Simulation summary

* Sr3Bi5O12 (space group Ia-3d): r2SCAN meta-GGA formation energy -1.70 eV per atom
* La4ZnTe3 (space group Pm-3m): r2SCAN+rVV10 shear modulus 29 GPa, Young's modulus 74 GPa
* CuZn2AlS4 (space group I-4): r2SCAN, quasi-harmonic to first order mean linear thermal expansion at 300 K by r2SCAN 7.6 10⁻⁶/K, mean linear thermal expansion from 300 to 1000 K by r2SCAN 8.6 10⁻⁶/K, mean Grüneisen parameter at 300 K by r2SCAN 0.972, thermal pressure coefficient at 300 K by r2SCAN 1.87 MPa/K
* HoZnAsO (space group R-3m): BSE on r2SCAN linear dichroism of the O K edge 1.71 Mb, depth of the O K edge's first peak under the conduction band by the Bethe-Salpeter equation 0.2 eV